{"formula": "Cu2MgO4Ti", "sg": "C2/c", "xc": "r2SCAN meta-GGA", "net magnetic moment μ [μ_B/atom]": 0.00}
{"formula": "Hg3Se4Tl2", "sg": "Pnma", "xc": "r²SCAN+rVV10", "net magnetic moment μ [μ_B/atom]": 0.00}
{"formula": "TlPb2BiO4", "sg": "P4/nmm", "xc": "r²SCAN+rVV10", "net magnetic moment μ [μ_B/atom]": 0.00}
{"formula": "S2Si", "sg": "P3121", "xc": "r²SCAN+rVV10", "net magnetic moment μ [μ_B/atom]": 0.00}
{"formula": "Co2GaGe2", "sg": "P-3m1", "xc": "r2SCAN meta-GGA", "net magnetic moment μ [μ_B/atom]": 0.00}
{"formula": "LiGa", "sg": "Fd-3m", "xc": "DFT (PBE)", "net magnetic moment μ [μ_B/atom]": 0.00}
{"formula": "KTlBr2", "sg": "R-3m", "xc": "r²SCAN+rVV10", "net magnetic moment μ [μ_B/atom]": 0.00}
{"formula": "P3Sn", "sg": "R-3m", "xc": "r2SCAN meta-GGA", "net magnetic moment μ [μ_B/atom]": 0.00}
{"formula": "natroxalate (C2Na2O4)", "xc": "r2SCAN meta-GGA", "net magnetic moment μ [μ_B/atom]": 0.00}
{"formula": "Be2F5Rb", "sg": "R3", "xc": "r²SCAN+rVV10", "net magnetic moment μ [μ_B/atom]": 0.00}
{"formula": "Li2PtI6", "sg": "R-3", "xc": "r²SCAN+rVV10", "net magnetic moment μ [μ_B/atom]": 0.00}
{"formula": "Cl3Y", "sg": "P63/m", "xc": "r2SCAN meta-GGA", "net magnetic moment μ [μ_B/atom]": 0.00}